Computed values

Task: estimate the r2SCAN result for the (01-11) surface of trigonal La3HgO2 (P-3m1).
Answer: WF 2.40 eV

Q: What does r²SCANh give for Ti15WO32 (P-4m2) (remark: the magnetic order is undecided)?
A: The largest local moment is 0.30 μ_B and the μ_0M is 0.03 T.

Q: What does r2SCAN give for monoclinic Sc2CuGe (P21/m)?
A: The mean formation energy of a set of vacancies is 1.53 eV.

Q: What does r²SCAN+rVV10 give for orthorhombic ZrTiPd (Amm2)?
A: The formation energy from the elements is -0.42 eV per atom.

Task: estimate the r2SCAN result for monoclinic Mg2Si5N8 (Cc).
Answer: shear modulus 112 GPa and E-modulus 274 GPa

Task: estimate the r2SCAN result for interstitial B in Zr8C3N2 (C2/m).
Answer: interstitial boron binding energy 1.19 eV, volume occupied by a single inserted B atom 4.5 Å3 and ΔM_tot of the cell on adding one B atom 0.00 μ_B

Task: estimate the r2SCAN result for orthorhombic ZrNb3C4 (Cmmm).
Answer: net spin moment 0.00 Bohr magnetons per atom

Task: estimate the RPBE result for the (10-10) surface of Ta4AlC3 MAX phase.
Answer: E_ad of O using RPBE -1.839 eV

Q: What does r²SCAN+rVV10 give for tetragonal TiTa8 (I4/mmm) (remark: the magnetic order is undecided)?
A: The largest local moment is 0.48 μ_B, the μ_0M is 0.00 T, the spin polarization ratio at the Fermi energy (absolute value) is 0.00 % and the magnetic energy difference ΔE = E_other − E_FM (lowest-energy other order) is -5 meV per magnetic atom.

Q: What does r2SCAN give for orthorhombic Rb2MgO2 (Ibam)?
A: The formation energy from the elements is -1.83 eV per atom.

Q: What does r²SCAN+rVV10 give for monoclinic ordered TlI0.4Cl0.6 (C2/m)?
A: The theoretical density is 6.35 g/cc, the E_hull (compound itself excluded from the hull) is 41 meV per atom and the atomization energy per atom is 2.84 eV per atom.

Q: What does r2SCAN give for orthorhombic TaGe (Pnma)?
A: The formation energy from the elements is -0.12 eV per atom.

Task: estimate the r2SCAN result for cubic LaThCo4 (F-43m) (without spin polarization).
Answer: formation energy from the elements 0.12 eV per atom

Task: estimate the r2SCAN result for orthorhombic YPd2Ga (Pnma).
Answer: shear modulus 35 GPa and E-modulus 95 GPa

Task: estimate the r2SCAN result for orthorhombic BaBiO(BO3) (Pnma).
Answer: net spin moment 0.00 Bohr magnetons per atom

Task: estimate the r2SCAN result for a dilute solid solution of boron in tetragonal TaNb4C4 (I4/m).
Answer: ΔH_sol(B on C site) -0.66 eV, solution energy of B on the C site at saturation 0.47 eV and ΔV per B-for-C substitution 2.4 Å3

Q: What does r²SCAN+rVV10 give for the (011) surface of Ca3Zr2O7 (Cmcm) (remark: perhaps lowered by a distortion)?
A: The surface energy is 1.31 J m⁻².

Task: estimate the r2SCAN result for HfFeSi (Pnma).
Answer: atomic volume 14.9 Å3/atom

Q: What does r2SCAN give for the (211) surface of orthorhombic NbNiAl (Amm2)?
A: The surface energy is 2.44 J m⁻².

Task: estimate the r2SCAN result for orthorhombic CaSc2O4 (calcium scandium oxide) (Cmcm).
Answer: theoretical density 3.89 g/cc, E_hull (compound itself excluded from the hull) 16 meV per atom and atomization energy per atom 6.74 eV per atom
Experimentally, CaSc2O4 (Pnma) has a density of 3.89 g/cm³.

Task: estimate the HSE06 result for cadmium silicon diphosphide chalcopyrite.
Answer: HSE06 hole complexity factor 1.0, hole mass m_h along the lowest-mass direction with the HSE06 hybrid functional 0.32 m_0, HSE06 hole effective mass along the heaviest direction 0.56 m_0, minimum same-k energy spacing between the topmost valence band and the next near the valence band maximum in HSE06 0.19 eV, assured valence-band Fermi surface complexity factor N_v*K* from HSE06 0.9 and assured HSE06 hole DOS effective mass 0.43 m_0

Q: What does r²SCAN+rVV10 give for orthorhombic SrPtIn2 (Cmcm)?
A: The formation energy from the elements is -0.79 eV per atom.

Task: estimate the r²SCAN+U+rVV10 result for the (001) surface of GaMoO3 (P21/m).
Answer: ionization energy 5.68 eV

Task: estimate the HSE06 result for cubic Sc3Ga5O12 (Ia-3d).
Answer: theoretical electronic band gap 5.45 eV

Task: estimate the rev-vdW-DF2 result for MgIn2Te4 (R-3m).
Answer: theoretical density 5.24 g/cc and E_hull (compound itself excluded from the hull) 13 meV per atom
As measured, MgIn2Te4 (β-Cu2HgI4 type, I-42m) has a density of 5.39 g/cm³.

Q: What does HSE06 give for hexagonal Ti4Al3C6 (P63/mmc)?
A: The theoretical electronic band gap is 0.00 eV.

Q: What does r2SCAN give for the V_{Mg}⁰ defect in tetragonal MgAuZn2 (I4/mmm) (Mg-rich)?
A: The defect formation enthalpy ΔH_f is 0.21 eV.

Task: estimate the r2SCAN result for orthorhombic Nb15PbB16 (Cmm2).
Answer: atomic volume 11.6 Å3/atom

Q: What does HSE06 give for monoclinic Li23AgNb8O32 (Cm)?
A: The formation energy from the elements is -2.43 eV per atom.

Task: estimate the r2SCAN result for orthorhombic Pd2Ga (Pnma).
Answer: lowest antisite pair formation energy 1.88 eV

Q: What does r2SCAN give for the H_{i} defect in tetragonal ZrMoN (P4/nmm)?
A: The interstitial hydrogen binding energy is 0.05 eV, the volume occupied by a single inserted H atom is 2.0 Å3 and the ΔM_tot of the cell on adding one H atom is 0.00 μ_B.

Task: estimate the HSE06 with spin-orbit coupling where it matters, over all directions result for In2AsP (P-4m2) (carriers: electrons).
Answer: electron effective mass 0.06 m_0